- non-crystalline In–Ga–Zn oxide with [In]:[Ga]:[Zn] = 1:1:2, In atom (bonded to 5 O; to 6 O without the defect; 2.31 Å from the defect) at an O vacancy (charge +2; the missing O was bonded to 2 In and 2 Zn; nearest metals Zn at 2.3 Å, In at 2.3 Å, In at 2.4 Å, Zn at 2.9 Å and Zn at 3.2 Å): r²SCAN (remark: such values missed their lab check, which had only other elements; a learned potential made the glass; includes a lasting rearrangement of the glass) C_Q(¹¹⁵In) -297 MHz, EFG tensor asymmetry 0.41
- (010) surface of fluorinated β-Ga2O3, 11.6 F atoms/nm², reaction Ga* + 3 F* + 2 THF(g) → Ga vacancy + GaF3(THF)2(g) at a top Ga atom (originally bonded to 3 F and 2 O), 1.37 nm² cell: RPBE//r2SCAN+rVV10 (remark: not checked against measurements; the surface is metastable, as it has a lower form) net reaction energy per atom removed 1.10 eV
- gas-phase reaction of AlF3 with (CH3)3CNH2 to form Al((CH3)3CNH)F2 by proton transfer and HF elimination: collision-limit rate theory on r2SCAN-D4//ωB97X-D3(BJ) (remark: the same calculation in ωB97M-V missed its lab check on rates; no saddle was found, and the real rate may be far lower; the pair may be trapped as a complex) log10 of an upper bound on the high-pressure-limit rate coefficient in cm³ molecule⁻¹ s⁻¹ at 100 °C -21.3, log10 of an upper bound on the high-pressure-limit rate coefficient in cm³ molecule⁻¹ s⁻¹ at 200 °C -19.0, log10 of an upper bound on the high-pressure-limit rate coefficient in cm³ molecule⁻¹ s⁻¹ at 300 °C -17.5, log10 of an upper bound on the high-pressure-limit rate coefficient in cm³ molecule⁻¹ s⁻¹ at 400 °C -16.4
- interstitially incorporated C close to where the SiO2 film meets the 4H-SiC(1-100) substrate, 0.6 Å into the amorphous SiO2 from interface 2, bonded to 1 O + 1 Si at charge +2, bonded to 3 Si at charge -2: HISS (remark: one site in one model; includes a wider rearrangement of the stack; the same calculation in HSE06 missed its lab check) Fermi level above the 4H-SiC VBM at which charge states 0 and -1 have equal formation energy 3.18 eV